Simulation summary

[DFT-r2SCAN] indium gallium oxide (amorphous, 1 In per 1 Ga), Ga atom (bonded to 4 O at 1.83 to 1.86 Å), pristine, quenched model 1 (remark: such values missed their lab check; a learned potential made the glass; the sign means little, as η is near 1): ⁷¹Ga C_Q = 17.4 MHz, η_Q = 0.99
[HSE06 on r2SCAN geometries] amorphous In-Ga-Zn oxide (In:Ga:Zn = 2:1:2), Ga atom (bonded to 4 O; 2.49 Å from the defect) at interstitial H (charge -1; as H on metal; nearest metals Zn at 1.6 Å, In at 2.1 Å, Zn at 2.5 Å, Ga at 2.5 Å and Zn at 3.2 Å) (remark: such values missed their lab check; a learned potential made the glass; usually not the lowest form at this charge; includes a lasting rearrangement of the glass): ⁷¹Ga C_Q = -23.6 MHz